Relaxed structures from a DFT study of the aqueous equilibrium [La(SO4)(H2O)8]⁺ ⇌ [La(SO4)(OH)(H2O)6] + H2O + H⁺; ligand, in any protonation state: sulfate

They can include metastable forms and fragments. Learned potentials proposed many of the starting structures.

A dissolved species (15 H, 1 La, 12 O and 1 S atoms, singlet), relaxed in B3LYP-D4 in a continuum of water:
29
pbc="F F F"
La -0.378 -0.259 -0.077
O 1.695 1.374 0.05
S 2.563 1.886 1.173
O 3.178 0.704 1.839
O 1.682 2.603 2.139
O 3.592 2.784 0.635
O 1.744 -0.834 -1.611
O -1.981 -1.779 1.551
O 1.382 -1.29 1.589
O -2.828 0.737 -0.217
O -1.309 -1.146 -2.51
O -0.335 1.915 -1.661
O -0.586 1.161 2.139
O -0.734 -2.701 -0.513
H 1.611 -0.748 -2.567
H 0.017 -3.312 -0.486
H -1.378 1.718 2.156
H -0.216 1.75 -2.609
H -3.56 0.102 -0.172
H 2.125 -0.644 1.729
H -1.663 -2.434 0.864
H -2.264 -1.035 -2.633
H -3.001 1.272 -1.008
H -2.93 -1.661 1.391
H 1.793 -2.097 1.243
H -1.197 -1.99 -1.985
H 2.248 -0.042 -1.345
H 0.188 1.78 2.226
H 0.544 2.186 -1.33

A dissolved species (13 H, 1 La, 11 O and 1 S atoms, singlet), relaxed in B3LYP-D4 in a continuum of water:
26
pbc="F F F"
La 0.02 0.356 -0.513
O -1.879 -0.896 0.654
S -1.791 -1.927 1.748
O -3.12 -2.184 2.312
O -0.868 -1.376 2.793
O -1.197 -3.159 1.164
O 2.21 1.927 0.179
O -0.516 1.333 1.949
O -0.022 -2.232 -1.139
O 1.416 -0.995 1.328
O -1.558 0.277 -2.625
O -0.742 2.811 -1.122
O 2.064 0.192 -1.756
H 2.175 2.845 -0.129
H 2.511 1.385 -0.604
H 0.247 1.753 2.375
H -0.675 0.507 2.458
H 0.86 -2.609 -1.276
H -0.399 -2.71 -0.357
H 0.748 -1.206 2.025
H 2.047 -0.393 1.751
H -1.424 0.957 -3.304
H -1.576 -0.565 -3.108
H -0.144 3.532 -0.869
H -0.977 2.988 -2.046
H 2.589 -0.609 -1.887

A dissolved species (9 H, 1 La, 9 O and 1 S atoms, singlet), relaxed in B3LYP-D4 in a continuum of water:
20
pbc="F F F"
La -0.007 -0.568 0.114
O -2.175 0.515 -0.869
S -2.595 1.339 0.32
O -1.773 0.778 1.455
O -4.029 1.209 0.585
O -2.204 2.751 0.096
O 0.774 -0.285 -2.385
O 0.285 -1.414 2.597
O -0.689 -2.648 -0.62
O 2.625 -0.515 0.473
O 0.476 2.068 -0.264
H 1.312 0.481 -2.639
H -1.179 -3.07 -1.337
H 3.018 -1.275 0.932
H -0.387 2.543 -0.208
H 1.012 -2.032 2.777
H 1.176 -1.043 -2.839
H 0.84 2.297 -1.132
H 0.364 -0.726 3.277
H 3.158 -0.403 -0.331

A dissolved species (7 H, 1 La, 8 O and 1 S atoms, singlet), relaxed in B3LYP-D4 in a continuum of water:
17
pbc="F F F"
La 0.3 -1.263 -0.48
O -1.567 -0.4 0.895
S -1.911 0.955 1.476
O -2.038 1.911 0.341
O -0.783 1.364 2.359
O -3.165 0.861 2.23
O 1.327 -0.138 1.632
O 2.45 -0.224 -1.519
O -0.773 0.763 -1.737
O 0.145 -3.543 -0.874
H 2.127 0.391 1.492
H 0.639 0.487 1.988
H 2.564 0.739 -1.472
H 2.711 -0.472 -2.421
H -1.256 1.303 -1.055
H -0.148 1.367 -2.167
H -0.623 -4.101 -0.688

A dissolved species (13 H, 1 La, 11 O and 1 S atoms, singlet), relaxed in B3LYP-D4 in a continuum of water:
26
pbc="F F F"
La -0.484 -0.237 -0.315
O 1.566 1.321 -0.18
S 2.481 1.764 0.933
O 3.118 0.547 1.512
O 1.646 2.432 1.973
O 3.495 2.686 0.406
O 1.557 -0.835 -1.95
O -1.771 -2.021 1.438
O 1.339 -1.434 1.154
O -3.082 0.288 -0.472
O -0.801 1.548 -2.235
O -0.702 1.119 1.934
O -1.12 -2.438 -1.052
H 1.392 -0.763 -2.903
H -0.474 -3.085 -1.368
H 0.133 1.646 2.067
H -1.335 1.297 -3.006
H -3.628 -0.439 -0.814
H 2.057 -0.78 1.372
H -1.67 -2.499 0.566
H -3.32 1.058 -1.012
H -2.72 -1.848 1.534
H 1.009 -1.759 2.005
H 2.099 -0.059 -1.72
H -0.808 0.583 2.734
H 0.023 1.908 -2.602

A dissolved species (11 H, 1 La, 10 O and 1 S atoms, singlet), relaxed in B3LYP-D4 in a continuum of water:
23
pbc="F F F"
La -0.019 0.234 0.338
O -1.038 1.831 -1.455
S -0.65 1.108 -2.721
O -0.249 -0.264 -2.252
O 0.531 1.781 -3.316
O -1.77 1.048 -3.662
O 1.495 0.603 2.165
O 1.948 1.527 -0.927
O -1.84 1.579 1.676
O -0.284 -1.202 2.741
O 1.358 -1.948 -0.159
O -1.97 -1.532 0.036
H -2.664 1.79 1.208
H 1.605 -2.06 -1.091
H 0 -2.123 2.639
H 1.685 1.698 -1.862
H -2.006 -1.924 -0.851
H 2.46 0.636 2.12
H 2.79 1.048 -0.972
H -1.999 -2.283 0.65
H 0.557 -0.671 2.831
H -2.119 1.196 2.523
H 2.181 -2.07 0.34

A dissolved species (9 H, 1 La, 9 O and 1 S atoms, singlet), relaxed in B3LYP-D4 in a continuum of water:
20
pbc="F F F"
La -0.012 0.927 0.452
O 2.033 -0.512 0.432
S 2.525 -1.672 -0.402
O 3.85 -2.089 0.069
O 1.537 -2.779 -0.269
O 2.582 -1.216 -1.82
O 0.664 0.643 -2.046
O -1.291 0.475 2.694
O 0.404 3.137 0.882
O -0.842 -1.598 0.197
O -2.351 1.168 -0.702
H -2.978 1.802 -0.318
H -0.031 0.366 -2.662
H 0.57 4.061 1.1
H -1.768 1.205 3.12
H -0.037 -2.146 -0.003
H -2.86 0.352 -0.834
H -1.474 -1.789 -0.512
H -1.898 -0.282 2.724
H 1.375 -0.053 -2.101

A dissolved species (7 H, 1 La, 8 O and 1 S atoms, singlet), relaxed in B3LYP-D4 in a continuum of water:
17
pbc="F F F"
La -0.78 -0.086 0.544
O 2.526 -1.813 -0.849
S 1.957 -1.747 0.516
O 2.775 -2.475 1.485
O 0.542 -2.277 0.482
O 1.781 -0.303 0.913
O -1.551 -0.213 2.704
O -2.781 0.591 -1.017
O 0.19 2.335 0.407
O 0.326 -0.421 -1.926
H -1.475 -0.579 3.593
H -3.438 1.234 -0.705
H -2.595 0.838 -1.937
H -0.306 2.992 -0.108
H 1.108 2.406 0.101
H 0.535 0.403 -2.391
H 1.187 -0.884 -1.812

A dissolved species with 12 outer waters (37 H, 1 La, 23 O and 1 S atoms, singlet), relaxed in B3LYP-D4 in a continuum of water:
62
pbc="F F F"
La 0.488 0.021 -0.486
O -0.784 -1.366 1.194
S -0.588 -2.575 2.044
O -1.752 -2.715 2.952
O 0.658 -2.39 2.838
O -0.474 -3.759 1.155
O 2.096 2.081 0.149
O -0.736 1.557 1.407
O 0.867 -2.561 -1.062
O 2.33 -0.945 1.204
O -1.572 -0.862 -1.888
O -0.569 2.128 -1.741
O 2.071 0.039 -2.362
H 1.56 2.904 0.137
H 2.791 2.16 -0.556
H -0.357 1.194 2.244
H -1.686 1.289 1.405
H 1.834 -2.723 -0.976
H 0.445 -3.123 -0.377
H 1.856 -1.537 1.837
H 2.701 -0.22 1.758
H -2.274 -0.169 -1.796
H -1.362 -0.89 -2.858
H -0.327 2.96 -1.287
H -0.154 2.125 -2.637
H 2.373 -0.807 -2.722
O 0.664 1.403 -4.054
H 1.297 0.867 -3.459
H 1.212 1.879 -4.694
O 2.923 1.353 2.601
H 3.77 1.714 2.903
H 2.715 1.789 1.735
O 3.606 -2.643 -0.526
H 3.327 -1.966 0.135
H 4.109 -2.15 -1.192
O 3.893 1.824 -1.844
H 3.247 1.099 -2.137
H 3.879 2.486 -2.551
O 0.511 0.446 3.648
H 1.393 0.828 3.446
H 0.608 -0.506 3.444
O -2.205 -0.38 4.518
H -2.075 -1.2 3.995
H -1.379 0.115 4.379
O -2.632 -3.179 -0.768
H -1.913 -3.511 -0.195
H -2.24 -2.392 -1.214
O -0.909 -0.78 -4.532
H -1.675 -0.577 -5.089
H -0.372 0.051 -4.512
O 0.046 3.896 0.292
H -0.352 3.196 0.866
H -0.123 4.748 0.719
O -3.379 0.788 1.198
H -4.035 1.248 1.742
H -3.595 -0.181 1.277
O -3.211 1.299 -1.517
H -3.339 1.189 -0.546
H -2.351 1.768 -1.603
O -3.945 -1.871 1.372
H -3.62 -2.301 0.547
H -3.289 -2.169 2.039

A dissolved species with 12 outer waters (37 H, 1 La, 23 O and 1 S atoms, singlet), relaxed in B3LYP-D4 in a continuum of water:
62
pbc="F F F"
La -0.157 1.153 -0.183
O -1.765 -0.365 1.125
S -1.603 -1.638 1.885
O -2.891 -2.063 2.457
O -0.59 -1.433 2.955
O -1.103 -2.686 0.934
O 3.115 3.136 0.108
O -0.62 2.415 2.101
O 0.094 -1.285 -1.137
O 1.357 0.015 1.719
O -1.951 1.02 -2.043
O -0.378 3.665 -0.775
O 2.013 1.156 -1.243
H 2.787 3.882 -0.427
H 2.773 2.332 -0.394
H 0.3 2.589 2.415
H -0.993 1.788 2.74
H 1.044 -1.526 -1.259
H -0.265 -1.913 -0.472
H 0.731 -0.434 2.337
H 1.71 0.806 2.187
H -1.481 0.998 -2.918
H -2.6 0.266 -2.029
H 0.36 4.11 -1.258
H -1.208 3.834 -1.28
H 2.447 0.289 -1.312
O -2.847 3.62 -1.995
H -2.665 2.653 -2.08
H -2.948 3.94 -2.904
O -0.529 1.201 -4.339
H 0.337 1.613 -4.085
H -0.295 0.346 -4.733
O 0.003 -3.788 4.369
H -0.894 -4.183 4.307
H -0.137 -2.893 3.986
O 1.836 4.662 -2.019
H 1.895 3.936 -2.69
H 1.823 5.492 -2.519
O 1.071 -4.198 1.77
H 0.306 -3.708 1.393
H 0.847 -4.226 2.726
O 2.074 2.563 2.518
H 2.486 2.875 1.664
H 2.624 2.91 3.236
O 1.801 2.371 -3.495
H 1.94 1.837 -2.628
H 2.568 2.179 -4.056
O -2.809 -3.361 -1.102
H -2.224 -3.177 -0.329
H -3.507 -3.94 -0.76
O 2.791 -1.726 -1.341
H 3.143 -2.437 -1.897
H 2.95 -2.007 -0.4
O 2.972 -2.231 1.304
H 2.477 -1.406 1.51
H 2.331 -2.957 1.505
O -2.698 -4.488 3.844
H -2.845 -3.639 3.367
H -3.292 -4.45 4.608
O -3.776 -0.96 -1.972
H -4.486 -0.703 -1.364
H -3.447 -1.831 -1.631

A dissolved species with 12 outer waters (31 H, 1 La, 20 O and 1 S atoms, singlet), relaxed in B3LYP-D4 in a continuum of water:
53
pbc="F F F"
La -2.01 0.115 0.677
O 1.583 -2.016 0.294
S 0.649 -1.646 1.386
O 1.127 -2.169 2.67
O -0.727 -2.14 1.066
O 0.505 -0.15 1.433
O -3.167 0.908 2.591
O -4.094 1.229 -0.473
O -1.001 2.32 -0.181
O -1.857 -0.544 -1.86
H -2.528 1.072 3.313
H -4.334 1.964 0.14
H -3.74 1.653 -1.284
H -1.286 3.122 0.334
H -0.006 2.288 -0.176
H -2.005 0.288 -2.358
H -0.933 -0.838 -2.072
O -0.276 -1.342 4.905
H 0.304 -1.459 5.672
H 0.251 -1.659 4.135
O 1.651 1.887 -0.049
H 1.974 1.535 -0.909
H 1.437 1.091 0.484
O 2.428 -4.35 -1.048
H 2.053 -3.637 -0.491
H 3.339 -4.028 -1.25
O 4.908 -3.202 -1.584
H 5.033 -3.088 -2.538
H 4.64 -2.307 -1.251
O 0.708 -1.337 -2.261
H 1.005 -1.584 -1.355
H 0.819 -2.17 -2.782
O -2.41 2.11 -2.519
H -2.327 2.781 -3.211
H -1.792 2.367 -1.793
O 3.995 -0.851 -0.514
H 3.655 -0.271 -1.229
H 3.177 -1.217 -0.114
O 2.539 0.662 -2.385
H 1.86 -0.046 -2.522
H 2.714 1.052 -3.255
O -4.292 2.993 1.628
H -5.065 3.275 2.138
H -3.878 2.188 2.122
O -1.999 4.386 1.242
H -2.154 5.183 0.714
H -2.898 4 1.407
O 1.091 -3.816 -3.378
H 1.725 -3.863 -4.11
H 1.603 -4.094 -2.574
O -0.997 1.293 4.524
H -0.695 0.362 4.656
H -0.3 1.703 3.991

A dissolved species with 12 outer waters (31 H, 1 La, 20 O and 1 S atoms, singlet), relaxed in B3LYP-D4 in a continuum of water:
53
pbc="F F F"
La -1.135 -1.042 0.523
O 2.536 -2.285 -0.562
S 2.035 -1.768 0.731
O 3.128 -1.668 1.714
O 0.915 -2.621 1.22
O 1.408 -0.413 0.518
O -1.449 -0.715 2.86
O -3.237 -0.935 -0.971
O -1.12 1.392 -0.234
O -0.099 -2.105 -1.679
H -1.101 -1.361 3.505
H -3.971 -0.564 -0.412
H -3.044 -0.254 -1.658
H -1.553 1.412 -1.124
H -0.206 1.754 -0.364
H -0.086 -1.442 -2.414
H 0.84 -2.344 -1.547
O -0.005 -0.179 -3.629
H 0.828 0.341 -3.478
H 0.045 -0.501 -4.541
O 1.504 2.133 -0.5
H 1.742 1.991 -1.443
H 1.715 1.268 -0.088
O 2.174 -0.883 4.259
H 2.594 -1.224 3.441
H 1.655 -0.11 3.932
O 2.234 1.236 -3.034
H 2.648 1.768 -3.73
H 2.958 0.658 -2.662
O 4.072 -0.367 -1.892
H 4.439 0.033 -1.072
H 3.531 -1.109 -1.541
O 0.605 1.05 2.993
H 1.01 0.805 2.141
H -0.21 0.472 3.015
O -0.013 -2.529 4.649
H -0.232 -2.512 5.592
H 0.804 -1.976 4.567
O -2.28 1.006 -2.659
H -1.502 0.639 -3.141
H -2.704 1.673 -3.248
O -3.948 -0.011 3.168
H -2.971 -0.275 3.092
H -3.948 0.857 3.596
O -5.13 0.027 0.723
H -4.7 0.055 1.62
H -5.356 0.948 0.523
O 4.809 0.419 0.722
H 4.319 -0.303 1.172
H 5.737 0.273 0.958
O -3.554 2.899 -4.216
H -3.654 2.641 -5.146
H -3.077 3.744 -4.249

A dissolved species with 12 outer waters (39 H, 1 La, 24 O and 1 S atoms, singlet), relaxed in B3LYP-D4 in a continuum of water:
65
pbc="F F F"
La 0.058 -0.178 -0.338
O -1.887 -1.183 0.969
S -1.906 -1.998 2.238
O -3.192 -1.762 2.922
O -0.771 -1.522 3.081
O -1.719 -3.418 1.878
O 1.097 2.274 -0.635
O -0.378 1.026 1.985
O -0.049 -2.865 -0.458
O 1.639 -1.178 1.578
O -1.038 -0.497 -2.761
O -1.921 1.514 -0.804
O 2.01 -0.393 -1.823
H 0.609 2.99 -0.161
H 0.979 2.413 -1.595
H 0.265 1.632 2.41
H -0.504 0.275 2.602
H 0.79 -3.396 -0.508
H -0.583 -3.243 0.27
H 0.97 -1.418 2.255
H 2.144 -0.401 1.951
H -0.533 0.178 -3.263
H -0.743 -1.38 -3.103
H -2.23 2.106 -0.077
H -1.784 2.09 -1.57
H 2.809 -0.01 -1.43
O 0.919 1.453 -3.38
H 1.456 0.754 -2.89
H 1.411 1.66 -4.187
O -4.206 0.817 2.202
H -3.815 -0.038 2.484
H -4.59 0.633 1.312
O -3.392 -1.445 -1.312
H -2.749 -1.036 -1.923
H -2.902 -1.476 -0.458
O 1.344 3.022 2.938
H 1.106 3.357 3.815
H 0.835 3.567 2.291
O -0.27 -3.055 -3.271
H 0.707 -2.959 -3.363
H -0.384 -3.172 -2.305
O -5.204 0.4 -0.371
H -5.048 1.238 -0.833
H -4.566 -0.235 -0.784
O 3.742 1.658 -0.194
H 4.335 2.413 -0.32
H 2.834 2.002 -0.373
O 2.265 -4.214 -0.843
H 2.477 -3.706 -1.661
H 2.848 -3.842 -0.141
O -0.233 4.064 0.96
H -0.336 5 0.734
H -1.14 3.727 1.145
O 2.444 -2.598 -3.064
H 2.337 -1.689 -2.599
H 3.132 -2.494 -3.737
O 3.124 0.913 2.382
H 3.461 1.182 1.495
H 2.54 1.656 2.644
O -2.795 2.99 1.342
H -3.515 3.605 1.133
H -3.235 2.206 1.766
O 3.606 -3.067 1.277
H 2.913 -2.376 1.416
H 4.411 -2.574 1.057

A dissolved species with 12 outer waters (39 H, 1 La, 24 O and 1 S atoms, singlet), relaxed in B3LYP-D4 in a continuum of water:
65
pbc="F F F"
La 0.746 -0.165 -0.975
O -0.94 -1.709 0.055
S -1.321 -2.578 1.205
O -2.516 -1.978 1.865
O -0.186 -2.633 2.168
O -1.643 -3.932 0.709
O 2.724 1.551 -0.399
O 0.277 1.108 1.288
O 1.194 -2.593 -2.019
O 2.035 -1.522 0.956
O -1.116 -0.46 -2.779
O -0.506 2.157 -1.434
O 2.05 0.272 -3.024
H 2.463 2.274 0.193
H 3.056 1.987 -1.199
H 0.324 2.075 1.11
H -0.657 0.949 1.583
H 2.111 -2.795 -1.706
H 0.622 -3.248 -1.59
H 1.32 -2.023 1.418
H 2.362 -0.885 1.63
H -1.038 0.11 -3.557
H -1.353 -1.365 -3.119
H -0.273 2.841 -0.777
H -0.101 2.435 -2.3
H 1.841 -0.354 -3.732
O 0.809 2.47 -3.755
H 1.359 1.651 -3.518
H 1.439 3.203 -3.812
O 0.268 3.812 0.813
H 1.136 4.216 0.665
H 0.079 3.937 1.781
O 4.481 -0.481 -2.337
H 4.838 0.2 -1.748
H 3.564 -0.145 -2.604
O -1.791 -2.947 -3.555
H -2.401 -3.221 -2.817
H -2.334 -2.977 -4.356
O -1.279 1.5 4.327
H -0.709 0.696 4.374
H -1.81 1.34 3.517
O -2.356 0.751 1.903
H -2.454 -0.231 1.925
H -2.699 1.031 1.023
O 2.343 0.419 2.88
H 3.003 1.115 3.013
H 1.605 0.824 2.357
O -0.25 3.909 3.485
H -0.54 3.021 3.818
H 0.539 4.128 4.003
O -4.251 -1.2 -0.282
H -3.837 -0.355 -0.554
H -3.756 -1.452 0.526
O -3.39 -3.593 -1.47
H -3.769 -2.729 -1.185
H -2.776 -3.823 -0.737
O -3.067 1.369 -0.705
H -2.202 1.662 -1.077
H -3.683 2.098 -0.869
O 0.28 -0.843 4.305
H 1.114 -0.441 3.986
H 0.02 -1.446 3.574
O 3.703 -2.719 -0.924
H 4.053 -1.926 -1.402
H 3.248 -2.344 -0.138
